Calculated properties

Crystal	Symmetry	Functional	Transverse speed of sound in a polycrystal [km/s]	Elastic Debye temperature [K]
Mg$_4$Se$_3$S	Pm$\bar{3}$m	PET-OMAD-S (machine-learned potential)	3.369	412.6